Computed values

triclinic Sr2V2O7 | r²SCAN | frequency of the strongest Raman-active phonon: 924 1/cm | area % of the strongest Raman peak: 20 | Raman efficiency of the strongest peak: 160 ×10⁻⁹ per cm per sr | total Raman efficiency S_tot: 800 ×10⁻⁹ per cm per sr | average ion-clamped dielectric constant: 3.42
CdZnTe2 (space group #115) | r²SCAN+rVV10 and r²SCAN | frequency of the strongest Raman-active phonon: 138 1/cm | area % of the strongest Raman peak: 66 | Raman efficiency of the strongest peak: 120 ×10⁻⁹ per cm per sr | total Raman efficiency S_tot: 180 ×10⁻⁹ per cm per sr | average ion-clamped dielectric constant: 7.69
SrGe2O5 (space group #2) | r²SCAN | frequency of the strongest Raman-active phonon: 523 1/cm | area % of the strongest Raman peak: 21 | Raman efficiency of the strongest peak: 70 ×10⁻⁹ per cm per sr | total Raman efficiency S_tot: 330 ×10⁻⁹ per cm per sr | average ion-clamped dielectric constant: 3.59
LiCaPO4 (space group P31c) | r²SCAN | frequency of the strongest Raman-active phonon: 977 1/cm | area % of the strongest Raman peak: 19 | Raman efficiency of the strongest peak: 20 ×10⁻⁹ per cm per sr | total Raman efficiency S_tot: 110 ×10⁻⁹ per cm per sr | average ion-clamped dielectric constant: 2.67
BaMg2O3 (space group #71) | r²SCAN | frequency of the strongest Raman-active phonon: 320 1/cm | area % of the strongest Raman peak: 38 | Raman efficiency of the strongest peak: 17 ×10⁻⁹ per cm per sr | total Raman efficiency S_tot: 44 ×10⁻⁹ per cm per sr | average ion-clamped dielectric constant: 3.54
MgCd4S5 (space group I-4) | r²SCAN+rVV10 and r²SCAN | frequency of the strongest Raman-active phonon: 83 1/cm | area % of the strongest Raman peak: 33 | Raman efficiency of the strongest peak: 87 ×10⁻⁹ per cm per sr | total Raman efficiency S_tot: 260 ×10⁻⁹ per cm per sr | average ion-clamped dielectric constant: 5.04
Bi2OS2 (space group #129) | r²SCAN+rVV10 and r²SCAN | frequency of the strongest Raman-active phonon: 85 1/cm | area % of the strongest Raman peak: 39 | Raman efficiency of the strongest peak: 23000 ×10⁻⁹ per cm per sr | total Raman efficiency S_tot: 59000 ×10⁻⁹ per cm per sr | average ion-clamped dielectric constant: 13.56
Sr(AsF6)2 (space group #122) | r²SCAN | frequency of the strongest Raman-active phonon: 653 1/cm | area % of the strongest Raman peak: 47 | Raman efficiency of the strongest peak: 34 ×10⁻⁹ per cm per sr | total Raman efficiency S_tot: 71 ×10⁻⁹ per cm per sr | average ion-clamped dielectric constant: 1.76